Computed values

compound & symmetry & case & method & remark & result \\
\hline
lutetium tantalum oxide (LuTaO4) & I4_1/a & Mg substitutional on Lu & DD-RSH-CAM & - & (+/−) defect level above the top of the valence band 1.91 eV; (+/−) defect level below the bottom of the conduction band 5.33 eV \\
calcium aluminum hafnium oxide (Ca2Al2Hf2O9) & Pbcn & missing O atom, 8d site (0.01, 0.23, 0.93) & DD-RSH-CAM & further charges may be stable & (2+/0) defect level above the top of the valence band 5.15 eV; (2+/0) defect level below the bottom of the conduction band 3.34 eV; (0/−) defect level above the top of the valence band 7.50 eV; (0/−) defect level below the bottom of the conduction band 1.00 eV; (−/2−) defect level above the top of the valence band 7.53 eV; (−/2−) defect level below the bottom of the conduction band 0.97 eV \\